First-principles data

Task: estimate the rMGGAC result for Cs3Rb3TeSe5 [P31m] (superlattice with 1/1 periodicity) (remark: doubtful).
Answer: hole mass (harmonic mean over directions) 2.270 m_e

Task: estimate the DFT (PBEsol) result for ordered Mg0.5Cd0.5S [I-42d].
Answer: hole mass (harmonic mean over directions) 0.501 m_e

Q: What does r²SCAN+D3(BJ) give for Ag2AlGaO4 [P-3m1] (3 + 3 superlattice)?
A: The hole mass (harmonic mean over directions) is 1.005 m_e.

Task: estimate the DFT (PBEsol) result for AlSiP [P3m1].
Answer: hole mass (harmonic mean over directions) 0.287 m_e

Q: What does hybrid DFT (HSE06) give for BaHOCl [P63mc]?
A: The hole mass (harmonic mean over directions) is 3.339 m_e.

Q: What does hybrid DFT (HSE06) give for Rh2PtTi2Al2 [P21/m] (superlattice with 2/2 periodicity)?
A: The hole mass (harmonic mean over directions) is 1.440 m_e.

Q: What does HISS give for SrCaGe2O6 [Pmma] (2 + 2 superlattice)?
A: The hole mass (harmonic mean over directions) is 0.928 m_e, the shear modulus (Hill average) is 143.7 GPa, the Young's modulus (Hill average) is 353.9 GPa, the Poisson's ratio (Hill average) is 0.231, the longitudinal speed of sound in a polycrystal is 8.387 km/s and the transverse speed of sound in a polycrystal is 4.958 km/s.

Task: estimate the rev-vdW-DF2 result for GeSeS [Pc] (superlattice with 1/1 periodicity).
Answer: hole mass (harmonic mean over directions) 0.482 m_e

Q: What does DFT (r2SCAN) give for K2InGaS4 [P1] (superlattice with 2/2 periodicity) (remark: doubtful: the cells may differ in a second way, such as a distortion that only some of them made, so their differences needn't come from the stated change)?
A: The hole mass (harmonic mean over directions) is 1.214 m_e.

Q: What does TASK give for Sc2SeSF2 [P4mm] (1 + 1 superlattice)?
A: The hole mass (harmonic mean over directions) is 0.521 m_e.

Task: estimate the DFT (r2SCAN) result for Ba3SrCa4Si4 [Pm] (remark: doubtful).
Answer: hole mass (harmonic mean over directions) 0.562 m_e

Task: estimate the TASK result for MgPbP2 [I-42d].
Answer: hole mass (harmonic mean over directions) 0.314 m_e

Q: What does AM05 give for Cs2CAs2 [C2/m] (remark: doubtful)?
A: The hole mass (harmonic mean over directions) is 1.404 m_e.

Q: What does hybrid DFT (HSE06) give for NaLiTa2O6 [R3] (superlattice with 1/1 periodicity)?
A: The hole mass (harmonic mean over directions) is 2.435 m_e.

Q: What does DFT (PBEsol) give for lithium metathioborate [I-42d]?
A: The hole mass (harmonic mean over directions) is 0.476 m_e, the shear modulus (Hill average) is 37.48 GPa, the Young's modulus (Hill average) is 96.04 GPa, the elastic constant C11 is 138.6 GPa, the elastic constant C12 is 33.10 GPa and the elastic constant C13 is 60.03 GPa.

Task: estimate the optPBE-vdW result for BeMgCdSSe2 [Pmn21] (superlattice with 2/2 periodicity).
Answer: hole mass (harmonic mean over directions) 0.427 m_e

Q: What does DFT (r2SCAN) give for Sr4CuAuBi2 [P4/mmm] (1 + 1 superlattice) (remark: doubtful: the gap is so narrow that the bands may be inverted)?
A: The hole mass (harmonic mean over directions) is 0.089 m_e.

Q: What does DFT (r2SCAN) give for Sr2MgZnP2F2 [P21/m] (superlattice with 2/2 periodicity) (remark: doubtful)?
A: The hole mass (harmonic mean over directions) is 0.526 m_e.

Task: estimate the DFT (PBEsol) result for NaCdInS3 [Cm] (remark: doubtful).
Answer: hole mass (harmonic mean over directions) 1.419 m_e

Task: estimate the rev-vdW-DF2 result for SnPtSSe3 [Cm].
Answer: hole mass (harmonic mean over directions) 0.271 m_e

Task: estimate the DFT (PBEsol) result for FrCsPtH2 [I4mm] (3 + 3 superlattice) (remark: doubtful).
Answer: hole mass (harmonic mean over directions) 1.143 m_e

Task: estimate the DFT (PBEsol) result for KNaIn2As2 [P21/m] (superlattice with 2/2 periodicity) (remark: doubtful).
Answer: hole mass (harmonic mean over directions) 0.713 m_e

Task: estimate the TASK result for Hg2Mg4S2Te3Se [Cm].
Answer: hole mass (harmonic mean over directions) 0.327 m_e

Q: What does mBJ give for InBiV2O8 [I-4] (1 + 1 superlattice)?
A: The hole mass (harmonic mean over directions) is 2.950 m_e and the median energy of the optical transitions is 6.403 eV.

Q: What does rSCAN give for ordered Si0.5Ge0.5S2 [I-4] (superlattice with 1/1 periodicity)?
A: The hole mass (harmonic mean over directions) is 1.191 m_e.

Task: estimate the PBEsol+D3(BJ) result for Rb2K2AgAuP2 [C2] (superlattice with 1/1 periodicity) (remark: doubtful).
Answer: hole mass (harmonic mean over directions) 1.868 m_e

Task: estimate the WC result for BiSbTe2Se2 [Cm] (superlattice with 1/1 periodicity) (remark: doubtful: the gap is so narrow that the bands may be inverted).
Answer: hole mass (harmonic mean over directions) 0.128 m_e

Q: What does optPBE-vdW give for ordered GaTe0.5S0.5 [P63mc]?
A: The hole mass (harmonic mean over directions) is 0.302 m_e.

Q: What does PBEsol+D3(BJ) give for CsSbTe2 [R3m] (remark: doubtful)?
A: The hole mass (harmonic mean over directions) is 1.464 m_e.

Q: What does DFT (r2SCAN) give for CdZn5S6 [R3]?
A: The hole mass (harmonic mean over directions) is 0.479 m_e.

Task: estimate the AK13 result for Ag2ScAlO4 [P2/m] (1 + 1 superlattice) (remark: doubtful).
Answer: hole mass (harmonic mean over directions) 0.973 m_e

Task: estimate the HLE17 result for Cu2CdGeSe2S2 [P-42m] (2 + 2 superlattice).
Answer: hole mass (harmonic mean over directions) 0.442 m_e